Simulation summary

With HSE, we obtain for ScPdSi in #62 (relaxed using the r2SCAN functional, b the shortest axis and c the longest) a mean Fermi velocity of 4.51 ×10⁵ m/s.